Computed values

Au2BaSiTe4 (001) [#23], AuTe2-terminated, with BaSi beneath, from the bulk band edges; HSE06; electron affinity: 4.3 eV